Computed values

DFT (LDA) run on Cd5S3SeTe (space group Imm2) finished: theoretical E_gap = 0.35 eV
DFT-r2SCAN run on GaSe, ultrathin sheet (remark: without LO-TO splitting) finished: highest phonon wavenumber at q = 0 (without LO–TO splitting) = 308 1/cm